With anisotropic Eliashberg theory in r2SCAN, we obtain for ZrNbGe in I4/mmm a superconducting temperature by anisotropic Eliashberg theory in r2SCAN of 0.2 K.

When NbC (Fm-3m) is measured, the superconducting temperature is 11.1 K. Calculations on rock-salt niobium(IV) carbide in Fm-3m with anisotropic Eliashberg theory in r2SCAN yield a superconducting temperature by anisotropic Eliashberg theory in r2SCAN of 16.8 K.

With anisotropic Eliashberg theory in r2SCAN, we obtain for TmTa5B12 in Pmmm a superconducting temperature by anisotropic Eliashberg theory in r2SCAN of 7.2 K.

Measurements on MoN (B1, Fm-3m) find a superconducting temperature of 12 K. Calculations on molybdenum mononitride (MoN) in P-6m2 with anisotropic Eliashberg theory in r2SCAN yield a superconducting temperature by anisotropic Eliashberg theory in r2SCAN of 8.8 K.

Experimentally, Mo3C2 (complex hexagonal, P63/mmc) has a superconducting temperature of 8 K (transition midpoint). Calculations on Mo3C2 in Fddd with anisotropic Eliashberg theory in r2SCAN yield a superconducting temperature by anisotropic Eliashberg theory in r2SCAN of 16.1 K.

With anisotropic Eliashberg theory in r2SCAN, we obtain for LiLaMg2 in F-43m a superconducting temperature by anisotropic Eliashberg theory in r2SCAN of 0.0 K.

Calculations on Ti2NbAlC2 in P63/mmc with anisotropic Eliashberg theory in r2SCAN yield a superconducting temperature by anisotropic Eliashberg theory in r2SCAN of 0.0 K.

Calculations on Mo4TcGeB2 in I4/mcm with anisotropic Eliashberg theory in r2SCAN yield a superconducting temperature by anisotropic Eliashberg theory in r2SCAN of 16.0 K.